DFT results

* Cl1 K1 Mo1 O5 P1 (P4/nmm, no. 129), (100) surface plane, 6.4 Å thick film: PBEsol IP 4.72 eV
* InSeO3F (P-1), (001) surface, 6.5 Å film: WC IP 6.72 eV
* Cu1 La1 O3 (Pbcm, no. 57), (010) surface plane, 12.6 Å thick film: r2SCAN IP 4.86 eV
* TiSe2 (P-3c1), sheet, 2 layers: HSE06+D3(BJ) IP 5.54 eV